Simulation summary

When Ba<sub>2</sub>Au<sub>3</sub>InGe<sub>4</sub> (P-4m2) is calculated with DFT-r2SCAN, the average interband contribution to Im(ε) in the 800–2500 nm range is 28.
When ScAl<sub>2</sub>Ge<sub>2</sub> (P-3m1) is calculated with DFT-r2SCAN, the average interband contribution to Im(ε) in the 800–2500 nm range is 18.
We ran DFT-r2SCAN on V<sub>2</sub>SiC (P6<sub>3</sub>/mmc) and found that its average interband contribution to Im(ε) in the 800–2500 nm range is 33.
When AuSbSe (Pmn2<sub>1</sub>) is calculated with r²SCAN+rVV10, the average interband contribution to Im(ε) in the 800–2500 nm range is 16.
When Ir<sub>3</sub>Si<sub>2</sub> (P-3m1) is calculated with DFT-r2SCAN, the average interband contribution to Im(ε) in the 800–2500 nm range is 13.
We ran DFT-r2SCAN on Y<sub>4</sub>Pd<sub>15</sub>Bi (P4/mmm) and found that its average interband contribution to Im(ε) in the 800–2500 nm range is 23.
When Sc<sub>6</sub>SnP<sub>2</sub>Se<sub>3</sub> (C2/m) is calculated with DFT-r2SCAN, the average interband contribution to Im(ε) in the 800–2500 nm range is 12.
When Nb<sub>3</sub>PTe<sub>3</sub> (P6<sub>3</sub>/m) is calculated with DFT-r2SCAN, the average interband contribution to Im(ε) in the 800–2500 nm range is 27.
When Sc<sub>3</sub>NbCo<sub>4</sub> (I4/mmm) is calculated with DFT-r2SCAN, the average interband contribution to Im(ε) in the 800–2500 nm range is 21.
When Sc<sub>2</sub>W<sub>4</sub>Si<sub>5</sub> (Ibam) is calculated with DFT-r2SCAN, the average interband contribution to Im(ε) in the 800–2500 nm range is 26.
We ran DFT-r2SCAN on NiRuIr (Ama2) and found that its average interband contribution to Im(ε) in the 800–2500 nm range is 86.
We ran DFT-r2SCAN on Ba7Al13 (P-3m1) and found that its average interband contribution to Im(ε) in the 800–2500 nm range is 39.
We ran DFT-r2SCAN on Y<sub>2</sub>Si (P-62m) and found that its average interband contribution to Im(ε) in the 800–2500 nm range is 12.
When LaMgIr (Pnma) is calculated with DFT-r2SCAN, the average interband contribution to Im(ε) in the 800–2500 nm range is 37.
When TaZnAl<sub>4</sub> (Pmmm) is calculated with DFT-r2SCAN, the average interband contribution to Im(ε) in the 800–2500 nm range is 34.
When NbCr<sub>2</sub>P (Cmcm) is calculated with DFT-r2SCAN, the average interband contribution to Im(ε) in the 800–2500 nm range is 48.